Calculated properties

one H substituting for O in amorphous In-Ga-Zn oxide (In:Ga:Zn = 3:2:1), mean over sites / HSE06 (relaxed in HSE06) + transition-state theory with r²SCAN prefactors (remark: a learned potential made the glass; not checked against measurements; in r2SCAN it would probably ionise first at some sites; leaves out hops that are too fast for the theory, which lowers the mean) / log10 hopping rate [s⁻¹], easiest (lowest-Ea) H hop among metals, charge +1, 400 °C: 1.3
2H-WSe2:Os (P63/mmc, [Os] = 6.7×10²⁰ cm⁻³, 4.17% of W sites), bulk layered crystal, periodic array of neutral dopants, at the undoped r2SCAN+rVV10 lattice, site symmetry mm2, no spin-orbit coupling / HSE06 on r²SCAN+rVV10 geometries (remark: not checked against measurements) / zone-folding-corrected conduction-band group velocity relative to the undoped band's, at the Fermi level that one electron per dopant would give: 1.02 / unfolded conduction band (CB) weight at the Fermi level for an electron density equal to the dopant density: 74 % / projection of the conduction band onto Os atoms at the Fermi energy for one electron per dopant atom: 6.1 % / fraction of the conduction band on the replaced host atom prior to doping, at the filling level for one electron per dopant: 3.2 %
V_O–N complex near the a-HfO2/a-SiO2 interface, 0.3 Å into the amorphous HfO2 from interface 1 / HSE06 (remark: one site in one model; this method missed its lab check) / Fermi contact coupling of 14N at the atom carrying the most spin, charge state +2: 37.1 MHz
the reactant complex of the gas-phase protolysis Zn(C2H5)2 + (CH3)3CNH2 → Zn((CH3)3CNH)(C2H5) + C2H6, singlet / ωB97X-D3(BJ) / d(H–C) for the bond formed by the reaction: 3.10 Å / Mayer bond order of the H–C bond formed in the reaction: 0.00
step NH3* + I* → NH2* + HI* on the η2-CuAl(001) surface terminated by Al/Cu (setting b < c < a) / rev-vdW-DF2 (remark: not checked against measurements) / reaction energy at infinite separation of the adsorbed species: 1.38 eV
bixbyite In2O3 (space group Ia-3), Na on In's site, on the In site with 6 O neighbours at a mean 2.18 Å, net spin 1 μB at charge -1 and 0 μB at charge -2 / HISS (remark: one charge is never the lowest (negative U); the host also self-traps holes; such values missed their lab check) / vertical emission energy for radiative hole capture at charge state -2: 0.48 eV / vertical photoionization energy for hole emission from charge state -1: 3.07 eV
Ir(111) with a quarter monolayer of O adsorbed at fcc hollows in a (2×2) pattern, Cl atom (bonded to Si, and to Ir of the surface) of intact adsorbed SiMeCl3, coverage 0.98 per nm² / r²SCAN ΔSCF on r²SCAN+rVV10 geometries (remark: its lab check passed, but had no case like this; at best metastable, as a reacted form is lower) / Cl 2p3/2 core-level binding energy (CLBE, Fermi-level reference, aligned to one measured peak): 199.55 eV
gaseous W(CO)5(PMe3), name: pentacarbonyl(trimethylphosphine)tungsten / binary-encounter-Bethe (BEB) theory on Hartree-Fock orbitals with an ωB97M-V threshold (remark: not checked against measurements) / maximum total electron ionization cross section σ_max: 29.9 Å² / electron energy E_max at peak ionization cross section: 82 eV
ZrO2(-111) (monoclinic, hydroxylated, bridging OH at 4.5 nm⁻²), surface Zr atom (bonded to 6 O; 1.4 Å below the adsorbate-free surface's top heavy atom) beside intact adsorbed acetone, coverage 0.75 per nm² / r²SCAN+rVV10 (remark: a bond of the surface opens) / shortest Zr–O bond: 1.98 Å / max. Zr-O bond distance: 2.21 Å
reaction Ni(dmap)2* + H* → Ni(dmap)* + Hdmap* on Ni/Si-terminated NiSi(111) precovered with 2.6 H per nm², 1.54 nm² cell, Hdmap: 1-dimethylamino-2-propanol, dmap: 1-dimethylamino-2-propoxide / optB88-vdW//rev-vdW-DF2 (remark: the same calculation in rev-vdW-DF2 missed its lab check on clean surfaces' barriers; the layer rearranges into a higher form than its reference, and a lower one may exist; the barrier may be far too high, as the path may not begin at the reactant's lowest pose; the barrier may be too low, as DFT didn't follow the whole path) / reaction barrier referenced to the separately adsorbed reactants: 2.44 eV
diamond cubic Si (space group Fd-3m), S on Si's site next to interstitial C, in its lowest form at each charge / DD-r²SCAN / lowest of the three principal elastic dipole components, charge +1, Fermi level pinned to the VBM (positive = lattice dilation): -3.9 eV / second-largest principal value of the elastic dipole tensor Pij at q = +1 with the Fermi level at the valence band edge (positive sign for expansion): 1.0 eV / largest principal value of the elastic dipole tensor in charge state +1 with the Fermi level at the VBM (positive for lattice expansion): 14.5 eV
reaction Ru(C2H5)Cp(CO)2* + H* → Ru(C2H5)(CO)2* + CpH* on Ru(10-11) / rev-vdW-DF2 (remark: this method missed its lab check; the saddle is only one stage's, and another may be higher; DFT didn't follow the whole path) / reaction barrier referenced to the separately adsorbed reactants: 0.90 eV
niobium(IV) carbide (space group Fm-3m), N interstitial (N_{i}), under 1 bar each of NH3 and H2, if no compound forms / r²SCAN+rVV10 on rescaled r²SCAN geometries (remark: not checked against measurements; the defect's cell may have distorted, which slightly raises its energy) / log10 of the equilibrium concentration of dissolved N in atoms per host atom at 100 °C: -55.2 / log10 of the equilibrium concentration of dissolved N in atoms per host atom at 400 °C: -29.4 / log10 of the equilibrium concentration of dissolved N in atoms per host atom at 800 °C: -17.3
hydroxylated wurtzite ZnO(0001) surface with 5.6 OH per nm² in bridge sites, surface Zn atom (bonded to 3 O, and to N of the adsorbate; 1.3 Å below the adsorbate-free surface's top heavy atom) beside intact adsorbed HNMe2, coverage 0.92 per nm² / PBEsol ΔSCF on r²SCAN+rVV10 geometries (remark: the slab has an unscreened polarization field; the slab's own field lowers the top's lines by roughly 0.2 eV against the substrate's; its calibration, in a metal, may not carry over; a bond of the surface opens) / Zn 2p3/2 core-level binding energy (CLBE, from the surface's pre-adsorption vacuum level, aligned to one measured peak): 1024.25 eV
β-gallia, Ca–vacancy complex (Ca_{Ga}–V_{O}), charge +2, spin 1/2, on the Ga site with 4 O at a mean 1.84 Å and the O site with 3 Ga at a mean 1.91 Å, about C1 symmetry, nucleus: Ga with 4 O at 1.81 to 1.90 Å, 1.9 Å from the atom with the most spin / r²SCAN on HSE06 geometries (remark: the isotropic part lacks core polarization; in a test radical the isotropic part was over 25% off the all-electron value) / Fermi contact term for ⁶⁹Ga: -73.4 MHz / ⁶⁹Ga anisotropic hyperfine parameter b (A∥ = a + 2b): -1.42 MHz
α-cristobalite SiO2(101) slab bearing 4.9 single silanols (≡Si-OH) per square nanometer of surface, band of the antisymmetric Si-O stretch of O bonded to two Si (one mode per cell) at the reacting site after the step O-H* + SiH3(NiPr2) → O-SiH3* + HNiPr2, 1.6 nm² cell / rev-vdW-DF2 (remark: another conformer than in r2SCAN+rVV10; the product may have lower forms) / mean bond distance of the stretching bonds: 1.638 Å
monoclinic hafnium dioxide (space group P2_1/c), Sc–Ti complex (Sc_{Hf}–Ti_{Hf}), charge -1, atom: O with 1 Ti at 1.83 Å, 1 Sc at 2.15 Å and 1 Hf at 2.16 Å, 1.8 Å from the defect / r²SCAN / net Bader charge on O in the ground state: -1.20 e / change in O Bader charge relative to the perfect crystal: 0.09 e
bare Co(0001), Ga atom (in ClGa; bonded to Cl, and to 3 Co of the surface) of reacted GaCl3 (split into ClGa (on Co) and 2 × Cl (on Co)), coverage 1.19 per nm² / r²SCAN+rVV10 (remark: other products may be lower) / bond distance R(Ga–Cl): 2.12 Å / shortest Ga–Co bond length to the surface: 2.40 Å / longest Ga–Co(surf) bond length: 2.41 Å / vertical position with respect to the top non-H surface atom prior to adsorption: 1.9 Å
conversion of 5 TiCl4 and 13 SiH3N(CH3)2 gas molecules into one formula unit of solid Ti5Si3 plus 13 CH3NCH2, 10 SiCl2 and 26 H2 in the gas phase / ωB97M(2) with measured sublimation enthalpies and rev-vdW-DF2's formation energy of the solid (remark: the same calculation in ωB97M-V missed its lab check) / reaction enthalpy at 298 K: 31.83 eV
reaction ScCp2Cl* → ScCp2* + Cl* on Al/Sc-terminated Al3Sc(111) precovered with 2.5 (Cp) per nm², 2.03 nm² cell / optB88-vdW//rev-vdW-DF2 (remark: the same calculation in rev-vdW-DF2 missed its lab check on clean surfaces' barriers; an adsorbed state may be short-lived; the surface itself rearranges) / forward activation barrier from the adsorbed reactant: 0.80 eV
non-crystalline In–Ga–Zn oxide with [In]:[Ga]:[Zn] = 2:1:1, O atom (neighbours Ga at 1.83 Å (which has 4 O), In at 2.13 Å (5 O), In at 2.16 Å (5 O)), defect-free, quenched sample 7, 1 eV broadening, energy scale calibrated to ZnO's measured peak / r²SCAN with half a core hole (remark: such values missed their lab check; a learned potential made the glass) / rising-edge energy at 0.25 Mb in the O K-edge absorption spectrum: 531.90 eV / center of gravity of the O K-edge absorption from 528 to 548 eV: 538.74 eV / E_peak (O K-edge XAS, peak 1 of 4): 533.7 eV / absorption peak position E_peak at the O K edge (peak 2 of 4): 536.1 eV / O K-edge absorption peak energy (3rd of 4 peaks): 538.1 eV / E_peak (O K-edge XAS, peak 4 of 4): 545.2 eV
cubic Y2O3 (space group Ia-3), F on O's site next to Si on Y's site, charge +2, C1 symmetry, local vibrational mode: the 2nd highest of 4 / HSE06 at r²SCAN's lattice (remark: its lab check passed, but had no case like this) / harmonic vibrational frequency: 789 cm^-1
an extra Fe atom in organosilicate glass (SiCOH) with one methyl group to each Si, charge +1, mean over cells / r²SCAN (remark: the glass is a bond-switching model) / Bader charge of iron (Fe) at the saddle point of the diffusion hop: 0.85 e / total magnetic moment at the transition state of migration: 3 Bohr magnetons / minimum Fe–neighbour separation at the saddle point of the migration path: 1.83 Å / strain energy of the glass at the transition state of migration: 0.62 eV
indium zinc oxide (amorphous, 1 In per 3 Zn), O atom (of a hydroxyl; neighbours Zn at 1.94 Å (which has 4 O), Zn at 2.14 Å (5 O), In at 2.45 Å (4 O); H at 0.977 Å; 0.98 Å from the defect) at interstitial H (charge -1; as a hydroxyl; nearest metals Zn at 2.4 Å, Zn at 2.9 Å, In at 2.9 Å, Zn at 2.9 Å and In at 3.0 Å) / LAK ΔSCF on r²SCAN geometries (remark: a learned potential made the glass; it may ionize in a larger cell; metals trap two of the electrons, and in HSE06 such forms are almost never as stable as charge +1; includes a lasting rearrangement of the glass; without the cell's charged background, about 0.2 eV higher per unit of positive charge) / O 1s core-level shift (CLS) from the mean O binding energy in the pristine film: 1.34 eV